## Hf1 Os1 P1 in P-62m
DFT-r2SCAN results
remark: not checked against measurements; the phonons aren't converged; the lattice has imaginary phonons at 295 K in one or more functionals
ρ₀λ product along a (constant mean free path approximation): 30.5 ×10⁻¹⁶ Ω m²
resistivity–mean free path product for transport along c, constant-λ approximation: 8.14 ×10⁻¹⁶ Ω m²
ρλ averaged over directions at constant λ: 15.9 ×10⁻¹⁶ Ω m²